First-principles data

a-TiO2(001) (a = anatase), initially bare, with 7.0 O per nm² each replaced by 2 F, 1.28 nm² cell by rev-vdW-DF2//r²SCAN+rVV10 (remark: the starting surface has a lower form) → shift of the vacuum level from the unmodified surface (against the potential deep in the slab) 1.95 eV
Cl-for-OH exchanged GaN(10-10) at 4.1 per nm², with one OH on each top Ga and one H on each top N before the exchange, 0.99 nm² cell by r²SCAN+rVV10 → shift of the vacuum level from the unmodified surface (against the potential deep in the slab) 0.94 eV
initially bare tetragonal SrTiO3(001), SrO-ended, after replacing 5.0 O per nm² by 2 F each, 1.21 nm² cell by r²SCAN+rVV10 (remark: a rebuilt layer, which a real surface needn't reach) → shift of the vacuum level from the unmodified surface (against the potential deep in the slab) 2.04 eV
HF/α-Al2O3(1-102) adsorption system (0.8 molecules nm⁻², initially clean surface), 1.22 nm² cell by rev-vdW-DF2//r²SCAN+rVV10 → shift of the vacuum level from the unmodified surface (against the potential deep in the slab) 0.27 eV
5.9 HF nm⁻² on initially bare Si(111) with the (2×2) adatom–rest-atom reconstruction, 1.53 nm² cell by r²SCAN+rVV10 (remark: a rebuilt layer, which a real surface needn't reach; this method missed its lab check on level shifts) → shift of the vacuum level from the unmodified surface (against the potential deep in the slab) 0.59 eV
AlN(10-10), with one OH on each top Al and one H on each top N, after adsorbing 8.6 HCl per nm², 0.93 nm² cell by HSE06//r²SCAN+rVV10 (remark: a rebuilt layer, which a real surface needn't reach; the starting surface has a lower form) → shift of the vacuum level from the unmodified surface (against the potential deep in the slab) 0.66 eV
HF-adsorbed β-Si3N4(0001) (rearranged, initially clean, 6.0 molecules/nm²), 1.50 nm² cell by rev-vdW-DF2//r²SCAN+rVV10 (remark: a rebuilt layer, which a real surface needn't reach) → shift of the vacuum level from the unmodified surface (against the potential deep in the slab) -0.34 eV
initially bare Ge(100), with buckled dimers (p(2×2)), after adsorbing 12.5 N per nm², 1.28 nm² cell by r²SCAN+rVV10 (remark: a rebuilt layer, which a real surface needn't reach; this method missed its lab check on level shifts) → shift of the vacuum level from the unmodified surface (against the potential deep in the slab) 0.05 eV
initially bare rutile GeO2(110), after replacing 2.8 O per nm² by S, 1.07 nm² cell by r²SCAN+rVV10 (remark: sensitive to the slab's thickness) → shift of the vacuum level from the unmodified surface (against the potential deep in the slab) -0.04 eV